Computed values

## elementary step Pt(cyclo[CH2CH2CHCHCH2CHCHCH])(CH3)2(ads) → Pt(CH3)2(ads) + cyclo[CH2CH2CHCHCH2CHCHCH](ads) on the Pt(111) surface
optB88-vdW//rev-vdW-DF2 results
remark: the same calculation in rev-vdW-DF2 missed its lab check; an adsorbate's ring lies on the surface, and has nearly left its metal
reaction barrier measured from the adsorbed reactant: 0.54 eV

## gaseous Si3Cl8, name: octachlorotrisilane
binary-encounter-Bethe (BEB) theory on G0W0 levels//ωB97X-D3(BJ) results
remark: not checked against measurements
kiz (Maxwellian, Te = 2 eV): 5.5e-16 m³/s
kiz (Maxwellian, Te = 3 eV): 5.7e-15 m³/s
kiz (Maxwellian, Te = 5 eV): 4.3e-14 m³/s
kiz (Maxwellian, Te = 10 eV): 2.4e-13 m³/s

## reaction Ni(tmeda)Cl2* → Ni(CH3N(CH2)CH2CH2N(CH3)CH3)Cl2* + H* on Ni/Si-terminated NiSi(111) precovered with 7.8 Ni per nm², 1.54 nm² cell, tmeda: tetramethylethylenediamine
optB88-vdW//rev-vdW-DF2 results
remark: the same calculation in rev-vdW-DF2 missed its lab check on clean surfaces' barriers; the clean surface's value is doubtful; it binds differently on the clean surface
change in transition-state energy from the clean surface, with both energies relative to the gas: -1.14 eV

## reaction Ru(C6H6)(chd)* → Ru(C6H6)* + chd* on Al-terminated RuAl(100) precovered with 16.1 H per nm², 1.61 nm² cell, chd: 1,3-cyclohexadiene
optB88-vdW//rev-vdW-DF2 results
remark: the same calculation in rev-vdW-DF2 missed its lab check on clean surfaces' barriers; only an estimate, as no saddle converged
reaction barrier measured from the adsorbed reactant: 2.77 eV
apparent activation energy relative to the gas-phase reactant: 1.06 eV

## baddeleyite (zirconia), complex of a silicon-on-zirconium substitution and a germanium-on-zirconium substitution (Si_Zr–Ge_Zr), charge +1, C1 symmetry, local vibrational mode: the 2nd highest of 3, mainly a stretch of O-Si
r²SCAN results
fraction of the mode's kinetic energy on an O atom 1.64 Å from the defect's Si (larger fraction of 2 such atoms): 0.66
fraction of the mode's kinetic energy localized on the defect's Si atom: 0.19
mode kinetic energy fraction on O at 1.64 Å from the defect Si atom (lower value of 2 such neighbors): 0.06
fraction of the mode's kinetic energy on one O atom 1.68 Å from the defect Si atom: 0.04

## β-Si3N4(0001) with 6.0 NH2 and 6.0 NH per nm², band of the Si-N stretch of NH2 bonded to Si (3 modes per cell) at the reacting site before the step N-H* + RuCp2 → N-Ru(C5H5)* + CpH, 1.5 nm² cell
PBEsol results
remark: not checked against measurements
surface-normal component of the infrared intensity per cell: 54 km/mol

## hafnium nitride (Fm-3m), suspended 0.44 nm diameter [100]-oriented nanowire, 6 atoms per repeat, as Hf3N3, 300 K, current along the wire
r²SCAN results
remark: not checked against measurements; magnetic here, unlike the bulk, perhaps spuriously; another spin state competes
ballistic conductance G with a rigid -0.2 eV shift of the Fermi level: 1.00 G₀
ballistic conductance G with a rigid -0.1 eV shift of the Fermi level: 1.04 G₀
ballistic conductance G with a rigid +0.1 eV shift of the Fermi level: 1.52 G₀
ballistic conductance G with a rigid +0.2 eV shift of the Fermi level: 1.86 G₀

## missing O atom near the interface of a SiO2 film on Ge(001), 0.7 Å into the amorphous SiO2 from interface 2, at a site bonded to 1 Ge + 1 Si, Fermi level at the VBM of Ge, against O2 molecules
r²SCAN results
remark: one site in one model; not checked against measurements
ΔHf (q = +2): 6.50 eV
ΔHf (q = +1): 5.99 eV
ΔHf (q = 0): 4.19 eV

## hydroxylated α-cristobalite SiO2(101) (single silanols, 4.9 OH/nm²), band of the bend of OH bonded to Hf (one mode per cell) at the reacting site after the step Hf-O-H* + Ti(OMe)4 → Hf-O-Ti(OMe)3* + MeOH (earlier: HfCl4 binds at O-H and loses Cl as HCl, then H2O replaces the grafted group's Cl with OH, releasing HCl (three times)), 1.6 nm² cell
rev-vdW-DF2 results
remark: such values missed their lab check in r2SCAN+rVV10; the product may have lower forms; less sure, as it couples to atoms that were held
harmonic vibrational wavenumber ν̃: 393 cm⁻¹

## amorphous indium silicon zinc oxide (In:Si:Zn = 3:1:2 in atomic ratio) with interstitial hydrogen
r²SCAN results
remark: a learned potential made the glass; not checked against measurements; the RPA puts such levels lower in energy; some of its traps are shallow in r2SCAN, and may ionise in a larger cell
standard deviation over samples of the +1/-1 transition level, between each charge's most stable site: 0.17 eV

## aqueous oxidation of the Si-B bond of SiH2(OH)-BH3⁻ (a cluster model of boron-doped silicon) by H2O2, 3 further explicit waters, etchant at 1 mol/L, an alternative to the lowest path found, multistep oxidation
ωB97M-V/SMD//B3LYP-D4 results
remark: this method missed its lab check
ΔG‡(25 °C, largest rise from reactants or any earlier minimum): 149.6 kJ/mol

## diamond-cubic Ge (Fd-3m), Bi on Ge's site next to C on Ge's site, at the measured lattice, charge 0, spin 1/2, about C3v symmetry, nucleus: Ge with 3 Ge at 2.43 Å and 1 Bi at 2.72 Å, 4.47 Å from the atom with the most spin, mean of 3 alike
HSE06 results
remark: the isotropic part lacks core polarization
principal HFCC A(⁷³Ge), smallest in magnitude: -14.6 MHz
intermediate-magnitude principal value of the ⁷³Ge hyperfine tensor: -15.0 MHz
⁷³Ge principal hyperfine coupling constant (largest in magnitude): -26.2 MHz

## ZnTe (F-43m), Al on Zn's site, charge +1, no free-carrier scattering
HSE06 (partly with r2SCAN force constants) + T-matrix and Boltzmann transport results
remark: the same calculation in r2SCAN missed its lab check on dopants that give free carriers; the defect's scattering is probably a little low
defect concentration for a 10% reduction in lattice thermal conductivity at 300 K: 9.7e+19 cm⁻³

## amorphous In-Ga-Zn-O (In:Ga:Zn = 1:3:6), In atom (with a share of the trapped electrons; neighbours O at 2.06, 2.13 and 2.15 Å; nearest metal In at 2.84 Å; 3.14 Å from the defect) at interstitial H (charge -1; as a hydroxyl; nearest metals Zn at 2.5 Å, Zn at 2.6 Å, In at 2.7 Å, In at 2.8 Å and In at 3.1 Å)
r²SCAN results
remark: not checked against measurements; a learned potential made the glass; metals trap two of the electrons, and in HSE06 such forms are almost never as stable as charge +1; without the cell's charged background, about 0.2 eV higher per unit of positive charge; with the core hole its sign may differ
In 1s binding energy shift in the initial-state approximation, relative to the In mean in the pristine film: 0.31 eV
initial-state ΔBE(In 1s) vs. the same atom without the defect: 0.58 eV

## bare ruthenium (0001) substrate, band of the rock of CH3 bonded to N (mixed with the Ta-N stretch of N bonded to two C, Ru and Ta; the 4th highest in wavenumber of 4 such; one mode per cell) at the reacting site after the step Ta(NMe2)5 → Ta(NMe2)4* + NMe2*, 1.0 nm² cell
r2SCAN+rVV10 results
remark: not checked against measurements; the product may have lower forms
surface-normal component of the infrared intensity per cell: 0.4 km/mol

## amorphous ternary oxide containing gallium and zinc in a mole ratio of 1 to 2, Zn atom (bonded to 3 O and 1 H; to 4 O without the defect; 1.73 Å from the defect) at an O vacancy with one H 2.1 Å away (charge +1; as H on metal; the missing O was bonded to 3 Ga; the metals nearest to the vacant site are Ga at 1.9 Å, Ga at 2.2 Å, Ga at 2.4 Å, Zn at 2.6 Å and Zn at 2.7 Å)
LAK on r2SCAN geometries results
remark: such values missed their lab check; a learned potential made the glass
C_Q (e²qQ/h) of ⁶⁷Zn: 20.4 MHz

## HfZrO4 (Pc), Al on Hf's site next to Ta on Hf's site, polar orthorhombic phase, Hf and Zr in alternate (001) planes, charge -1, spin 1/2, about C1 symmetry, nucleus: Hf with 7 O at 2.04 to 2.26 Å, 3.78 Å from the atom with the most spin
r2SCAN on HSE06 geometries results
remark: hardly checked against measurements for such a metal; the isotropic part lacks core polarization
¹⁷⁷Hf Fermi contact hyperfine interaction: 2.18 MHz
¹⁷⁷Hf dipolar HFC A_dip (A∥ = A_iso + 2A_dip): 0.41 MHz

## copper (Fm-3m), (111) cleavage through a layer of substitutional Ag on Cu sites, 9.04 Ag per nm² or 1 per 2 primitive cells of the plane, neutral cell, cut between atomic planes 2.06 Å apart
r2SCAN+rVV10 on r2SCAN geometries results
remark: not checked against measurements
change in rigid work of separation per Ag atom relative to the pure crystal: -0.40 eV
ideal cleavage strength (rigid separation, estimated at the opening where the r2SCAN stress peaks): 19.7 GPa
estimated change in peak cohesive stress (σ_max − σ_max,pure)/σ_max,pure at the r2SCAN peak-traction opening: -18.1 %

## tetragonal ZrO2:Sr,Ta (P42/nmc, 6.25% Sr and 12.5% Ta relative to all cations), stress-free, one quasi-random Zr26Ta4Sr2O64 cell
HSE06 results
remark: not checked against measurements; the tetragonal cell is distorted, and is tetragonal only on average
tr(ε∞)/3: 4.59

## tantalum carbide (Fm-3m), in shear on (110) along [1-10], other stresses relaxed
PBEsol results
remark: not checked against measurements; in r2SCAN an instability sets in before the peak
engineering shear strain γ at the ideal shear strength: 21 %

## amorphous In-Ga-Zn-O (In:Ga:Zn = 1:3:2), O atom (bonded to 3 Ga; 2.86 Å from the defect) at an O vacancy with one H 2.2 Å away (charge -1; as H on metal; the missing O was bonded to 3 Ga; the metals nearest to the vacant site are Ga at 1.6 Å, Ga at 1.6 Å, Ga at 2.5 Å, Ga at 3.2 Å and Ga at 3.3 Å)
LAK on r2SCAN geometries results
remark: such values missed their lab check; a learned potential made the glass; metals trap two of the electrons, and in HSE06 such forms are almost never as stable as charge +1
¹⁷O quadrupole coupling constant (C_Q): 6.48 MHz

## Mo(110)/BCC Ta(110) coincidence interface doped with In, one solute atom per 0.63 nm², matched at 9:8 surface cells, rotated by 19.5°, Ta strained by 1.1% and 1.1%
PBEsol results
remark: the same calculation in r2SCAN missed its lab check; an idealized interface, with no sites tried inside the Ta; an atom of the conductor has entered the other material
Rice-Wang change in work of separation per solute atom, solute on the Mo fracture surface (negative if embrittling): -2.83 eV

## rhombohedral lanthanum aluminate (R-3c), chlorine interstitial defect (Cl_i)
DD-RSH-CAM results
remark: the guest may have taken a host atom's site
shortest Cl–Al separation, defect charge +2: 2.23 Å
shortest Cl–Al separation, defect charge +1: 2.23 Å
shortest Cl–Al separation, defect charge -1: 2.22 Å

## HfO2/SiO2/Si0.75Ge0.25(001) (channel strained to Si), O atom (bonded to 2 Si at 1.66 to 1.67 Å with an angle of 166°; 3.3 Å from the defect's centre; 2.8 Å into the amorphous SiO2 from the Si0.75Ge0.25/SiO2 interface at the channel's lower face) at a Si dangling bond (backed by two Ge and one Si) with Sb in place of the Si (charge 0; 0.2 Å into the Si0.75Ge0.25 from the Si0.75Ge0.25/SiO2 interface at the channel's lower face) in a stack
PBEsol ΔSCF on HSE06 geometries results
remark: atoms' shifts narrowly missed their lab check; one small model of the interface; the alloy is an ordered stand-in
shift in the oxygen 1s binding energy from its average in the interior of the amorphous SiO2 on the channel's upper face in the structure without the defect: 0.33 eV
O 1s initial-state shift relative to the mean line in the amorphous SiO2 atop the channel, without the defect: 0.72 eV
final-state contribution to the O 1s core-level shift, referenced to the mean line in the defect-free amorphous SiO2 on the channel's upper face: -0.39 eV